DFT results

compound & symmetry & case & functional & work function [eV] \\
\hline
(21$\bar{3}$0) hexagonal ZrZnPb surface & P6$_{3}$/mmc & - & DFT-r2SCAN & 4.1 \\
Zr6GeSi & P-4 & (130) surface & DFT-r2SCAN & 3.4 \\
V6ReFe & I4/mmm & (112) surface & DFT-r2SCAN & 3.9 \\
(210) cubic Hf$_{6}$AgHg surface & Pm$\bar{3}$ & - & r²SCAN+rVV10 & 3.9 \\
(102) tetragonal CoCu$_{2}$Ga$_{7}$ surface & P4/mnc & no spin & DFT-r2SCAN & 4.4 \\
(001) monoclinic TiPdAg$_{2}$ surface & P2/m & - & DFT-r2SCAN & 4.4 \\
NbPtAl & Imma & (103) surface & DFT-r2SCAN & 4.4 \\
(210) B2 TiFe surface & - & no spin & DFT-r2SCAN & 3.8 \\
(001) tetragonal TiSiAs surface & P4/nmm & - & DFT-PBEsol & 4.8 \\
(113) orthorhombic ScZr$_{2}$Ge$_{3}$ surface & Cmcm & - & DFT-r2SCAN & 4.2 \\
TaVHgC & P-3m1 & (0001) surface & DFT-r2SCAN & 4.5 \\
monoclinic ZrS (zirconium monosulfide) & C2/m & (001) slab & DFT-r2SCAN & 4.5 \\
Al2TaS6 & P-31m & (11-21) surface & r²SCAN+D4 & 6.3 \\
(011) orthorhombic FeNiSn surface & Cmcm & - & DFT-r2SCAN & 4.4 \\
VGa2Al & I-4m2 & (111) surface & r²SCAN+rVV10 & 4.3 \\
(10$\bar{1}$0) hexagonal HoScRe$_{3}$Os surface & P6$_{3}$mc & - & DFT-r2SCAN & 3.3 \\